With r2SCAN+rVV10, we obtain for a-N₃₈Si₆₂ (ρ = 2.305 g/cm³) (remark: a learned potential made the glass) a pressure P of -5.0 GPa. With r²SCAN, we obtain for Fe₆₆W₁₅B₁₀C₉ metallic glass (remark: a learned potential made the glass) a vibrational specific heat (harmonic, T = 500 K) of 0.355 kJ/(kg K) and a vibrational specific heat (harmonic, T = 600 K) of 0.360 kJ/(kg K).